Simulation summary

Formula; Space group; System; Theory; Remark; Result
pseudomorphic Si₀.₇₅Ge₀.₂₅ layer on the Si(001) substrate; -; "Ge atom (bonded to 4 Si at 2.39 to 2.42 Å; 3.8 Å from the defect's centre; 6.2 Å into the Si0.75Ge0.25 from the other interface) at a Ge vacancy (charge -1; spin moment 1 μB; 7.6 Å into the Si0.75Ge0.25 from the interface) in a stack"; HSE06 ΔSCF; "atoms' shifts narrowly missed their lab check; one small model of the interface; the mean of any spin-split line"; ΔBE (Ge 2p, same atom, with defect minus without) -0.33 eV
β-Si₃N₄(101̄0) termination carrying 4.5 NH₂ + 4.5 NH per nm²; -; "surface N atom (bonded to 2 H and Si, and to Al of the adsorbate; donating an H bond to N; level with the adsorbate-free surface's top heavy atom; one of 2 alike) beside intact adsorbed AlCl3, 0.76 nm⁻² coverage"; PBEsol ΔSCF on r2SCAN+rVV10 geometries; its lab check passed, but had no case like this; "BE(N 1s) relative to E_vac of the surface prior to adsorption (single-line experimental calibration) 403.15 eV; N 1s chemical shift referenced to the substrate's own N 1s line 1.68 eV"
In-Ga-Zn oxide (amorphous, 5:1:3 metal atomic ratio); -; "O atom (neighbours Ga at 1.88 Å (which has 4 O), Zn at 1.89 Å (3 O), Zn at 1.93 Å (4 O); 2.51 Å from the defect) at an O vacancy holding one H (charge -1; as H on metal; the missing O was bonded to 2 In and 2 Zn; nearest metals In at 1.7 Å, In at 2.0 Å, Zn at 2.3 Å, Zn at 2.9 Å and Ga at 3.6 Å)"; r2SCAN ΔSCF; "not checked against measurements; a learned potential made the glass; it may ionize in a larger cell; metals trap two of the electrons, and in HSE06 such forms are almost never as stable as charge +1; without the cell's charged background, about 0.2 eV higher per unit of positive charge"; O 1s core-level binding energy shift relative to the O average in the defect-free film -0.23 eV
monoclinic zirconium(IV) oxide; -; Pd_Zr, charge +1, spin 1/2, about C1 symmetry, nucleus: Zr with 7 O at 2.04 to 2.30 Å, 4.78 Å from the atom with the most spin; HSE; a lower, rearranged state exists; net unpaired spin inside the atomic Voronoi polyhedron 0.001 electrons
association complex formed by RuH₂Cl₂ and SiH₄ in the gas phase before they exchange ligands to yield RuH₃Cl and SiH₃Cl; -; triplet spin state; ωB97M-V//ωB97X-D3(BJ); not checked against measurements; H(298 K) − ΣH(free reactants, 298 K) -22.3 kJ/mol
Ni; Fm-3m; open step along [11-2] on the (111) surface, unreconstructed, one layer high; LDA on rescaled PBEsol geometries; the same calculation in r2SCAN+rVV10 missed its lab check; "step-edge energy per unit length normalised by that of the close-packed B-type edge (triangular microfacet) 1.18; isolated-ledge energy per unit length extrapolated from vicinal surfaces with 4.9–12.2 Å wide terraces 214.0 meV/Å"
the gas-phase silylation BBr3 + SiHCl3 → BBr2SiCl3 + HBr; -; -; transition-state theory with Eckart tunneling on ωB97M-V//ωB97X-D3(BJ); not checked against measurements; "log10 k at 100 °C (high-pressure limit, k in cm³ molecule⁻¹ s⁻¹) -37.5; log10 k at 200 °C (high-pressure limit, k in cm³ molecule⁻¹ s⁻¹) -32.8; log10 k at 300 °C (high-pressure limit, k in cm³ molecule⁻¹ s⁻¹) -29.7; log10 k at 400 °C (high-pressure limit, k in cm³ molecule⁻¹ s⁻¹) -27.4"
normal Si–Si bond plus one extra H atom near the interface of SiO₂ with strain-relaxed Si₀.₅Ge₀.₅(001); -; 0.7 Å from interface 2 on the Si₀.₅Ge₀.₅ side; r²SCAN; "one site in one model; the passivant doesn't stay bonded at the defect; not checked against measurements"; Eb vs. free H atom (EF = Ec of Si₀.₅Ge₀.₅, > 0 if bound) 1.62 eV
oxygen interstitial near the heterointerface of an amorphous Al₂O₃ film on amorphous InGaZn₄O₇; -; 0.7 Å into the amorphous Al2O3 from interface 1, bonded to 1 Al + 3 Zn at charge +1, bonded to 1 Al + 1 Ga + 1 Zn at charge -2; TASK; "one site in one model; the glass itself may hold the carrier; the defect moves or rebonds away from this site; not converged with the cell's size; the same calculation in HSE06 missed its lab check"; E(0/-2) − EV, with EV of amorphous InGaZn₄O₇ 0.17 eV
Si2N2O; Cmc21; vanadium (V, which isn't a vacancy) on Si's site, charge 0, spin 1/2, about C1 symmetry, nucleus: Si with 1 O at 1.62 Å and 3 N at 1.71 to 1.73 Å, 2.97 Å from the atom with the most spin; HSE; the isotropic part lacks core polarization; "isotropic hyperfine constant a(²⁹Si) -15.3 MHz; silicon-29 dipolar hyperfine coupling constant (A∥ − A_iso)/2 -1.24 MHz"
aqueous oxidation of the Si-H bond of Si-H on the dimer of a nine-atom cage cut from Si(100) and capped with H (a cluster model of silicon) by peracetic acid; -; one-step oxidation pathway at c_etchant = 1 M, model with 3 additional explicit H₂O; ωB97M-V/SMD//B3LYP-D4; this method missed its lab check; transition-state Gibbs free energy relative to separated reactants, Si-O and H-O formation, Si-H and O-O cleavage and H transfer at 25 °C 135.5 kJ/mol
beta-Ga2O3; C2/m; Li on Ga's site next to a vacancy of O, on the Ga site with 6 O neighbours at a mean 2.00 Å and the O site with 3 Ga neighbours at a mean 1.87 Å, net spin 1 μB at charge -1 and 0 μB at charge -2, in a metastable form at charge -1; HISS; "one charge is never the lowest (negative U); such values missed their lab check"; "Franck–Condon relaxation energy in charge state -1 after a vertical transition from charge state -2 1.45 eV; Huang–Rhys factor S for relaxation in charge state -1 from the geometry of charge state -2 46; effective vibrational quantum ħΩ at charge -1 along the generalized coordinate Q between charge states -1 and -2 27 meV; Franck–Condon relaxation energy in charge state -2 after a vertical transition from charge state -1 1.62 eV; Huang–Rhys factor S for relaxation in charge state -2 from the geometry of charge state -1 43; effective vibrational quantum ħΩ at charge -2 along the generalized coordinate Q between charge states -1 and -2 34 meV"
elementary step Si₃H₈* → SiH₃SiHSiH₃* + H* on the Si termination of Mo₃Si(110) at 8.9 nm⁻² Cl precoverage; -; lateral cell area: 1.35 nm²; RPBE//rev-vdW-DF2; "the saddle has no imaginary mode on a rigid slab; the layer rearranges into a higher form than its reference, and a lower one may exist; the barrier may be too low, as DFT didn't follow the whole path; the saddle is mainly another motion than the bond's breaking"; saddle-point energy with respect to the gaseous reactant 3.92 eV
monoclinic hafnium(IV) oxide; -; Irᵢ, charge 0, spin 1/2, about C1 symmetry, nucleus: O with 3 Hf at 2.05 to 2.18 Å and 1 Ir at 2.47 Å, 2.47 Å from the atom with the most spin; r2SCAN on HSE06 geometries; this charge is never the stable one; net unpaired spin inside the atomic Voronoi polyhedron 0.148 electrons
4H-carborundum; -; Ca_Si, 4H polytype, charge 0, spin 1, on the quasi-cubic site of Si, about Cs symmetry, nucleus: Ca with 5 C at 2.23 to 2.89 Å, part of the defect, 2.24 Å from the atom with the most spin; DD-PBE0 on HSE06 geometries; -; "⁴³Ca nuclear quadrupole coupling constant 3.07 MHz; net unpaired spin inside the atomic Voronoi polyhedron 0.139 electrons"
Mn solute at a symmetric Σ11 (113)/[11̄0] tilt boundary in BCC Mo; -; 1.01 at/nm² of solute; GGA-PBEsol; the same calculation in r2SCAN missed its lab check; solute segregation energy from its most stable site in bulk Mo to the most favourable segregation site (negative for exothermic segregation) -1.17 eV